Formula & System & Theory & Average in-plane Young's modulus Y2D [N/m] \\
\hline
NbSnS4 & two-dimensional structure & PET-MAD-S 1.6 (machine-learned potential) & 61.24 \\
Mo3SeS5 & sheet & PET-MAD-S 1.6 (machine-learned potential) & 120.2 \\
GeC & two-dimensional structure & GFN1-xTB (tight binding) & 116.4 \\
HfSTe & two-dimensional structure & CHGNet 0.3.0 (machine-learned potential) & 27.63 \\
Hf2TeSe3 & sheet & CHGNet 0.3.0 (machine-learned potential) & 22.24 \\
AlSe & two-dimensional structure & GGA-PBE & 67.99 \\
AlB3N4 & sheet & GGA-PBEsol & 183.1 \\
HfTaSe4 & two-dimensional structure & PET-OMat-S (machine-learned potential) & 72.39 \\